formula	symmetry	system	method	remark	result
Mg$_2$Sb$_2$O$_5$	P$\bar{3}$m1	with the lattice vectors of Mn$_2$Sb$_2$O$_5$	rev-vdW-DF2	-	average nearest-neighbour interatomic distance 2.210 Å; mean distance between the magnesium site and the 6 closest atoms 2.240 Å
ordered W$_{0.5}$Mo$_{0.5}$S$_2$	P$\bar{6}$m2	+1% biaxial strain parallel to (0001)	DFT-LDA	doubtful: it includes the strain energy of another functional's geometry	E$_{strain}$ 8.415 meV/atom
Fe$_2$GaN	P2$_1$	+2% biaxial strain parallel to (010)	GGA-PBEsol	-	unit-cell parameter a 4.449 Å; b lattice parameter 4.570 Å; unit-cell parameter c 4.477 Å; theoretical density 7.650 g/cm3; average nearest-neighbour interatomic distance 1.938 Å; minimum first-shell coordination distance d$_{min}$ of Ga 2.191 Å
AuGaTe$_2$	P$\bar{6}$m2	-	r2SCAN+rVV10	-	near-Fermi-level density of states (DOS, window half-width ≈ 0.4 eV) 0.462 states/eV per atom
CuGaO$_2$	P3m1	-	MACE-MPA-0 (machine-learned potential)	-	second-order elastic constant C$_{44}$ 8.69 GPa
LiIr	P-6m2	+6.75% shear strain between [0001] and [11-20]	GGA-PBEsol	-	near-Fermi-level density of states (DOS, window half-width ≈ 0.2 eV) 0.637 states/eV per atom; E$_{strain}$ 5.017 meV/atom; σ$_{shear}$ 1.756 GPa
CdCr$_2$Se$_4$ spinel	-	-	MACE-MPA-0 (machine-learned potential)	-	formation energy from the elements -0.57 eV per atom
HgMg$_2$SeTe$_2$	P3m1	-	SevenNet-l3i5 (machine-learned potential)	-	formation energy from the elements -0.73 eV per atom
NiAl5	R-3c	-	GGA-PBEsol	-	theoretical density 3.641 g/cm3; average nearest-neighbour interatomic distance 2.694 Å; unit-cell parameter a 4.685 Å; unit-cell parameter c 27.87 Å; mean distance between the nickel site and the 12 closest atoms 2.748 Å
TaNbC2	P3m1	-	PET-OMat-S (machine-learned potential)	-	formation energy from the elements -0.58 eV per atom
MnCoSn$_2$O$_6$	R3	-	GGA-PBEsol	-	near-Fermi-level density of states (DOS, window half-width ≈ 0.2 eV) 0.613 states/eV per atom; electron spin polarization in an energy window around E$_F$ 96.97 %; largest local spin magnetic moment μ$_{spin}$ 4.222 μ_B
Li3Cd	Fm-3m	-	PBE+D3(BJ)	without LO-TO splitting	ω$_{max}$(Γ) 377 cm⁻¹
Li$_3$Al$_2$	R$\bar{3}$m	-	GGA-PBE	-	volume 16.1 Å^3/atom
CuZnAlBi$_2$	Pmmm	-	r2SCAN meta-GGA	-	volume 23.2 Å^3/atom
body-centered cubic Mo	-	-	TPSS	-	near-Fermi-level density of states (DOS, window half-width ≈ 0.2 eV) 0.608 states/eV per atom; average band velocity magnitude at E$_F$ 7.862 10⁵ m/s
Sr2H2ClBr	P4mm	at 16 GPa	GGA-PBEsol	-	lowest optical phonon frequency at Γ (imaginary shown as negative) 112.8 cm⁻¹; direction-averaged optical dielectric constant 4.484; orientationally averaged refractive index in the long-wavelength limit 2.117; optical birefringence (extraordinary minus ordinary) 0.017